DFT results

With r2SCAN, we obtain for InAs in F-43m (in tension along [111], other stresses relaxed) a length of the most stretched In–As bond at 0% tensile strain of 2.646 angstrom, a length of the most stretched In–As bond at 1% tensile strain of 2.659 angstrom, a length of the most stretched In–As bond at 2.5% tensile strain of 2.680 angstrom, a length of the most stretched In–As bond at 5% tensile strain of 2.720 angstrom, a length of the most stretched In–As bond at 7.5% tensile strain of 2.767 angstrom and a length of the most stretched In–As bond at 10% tensile strain of 2.824 angstrom.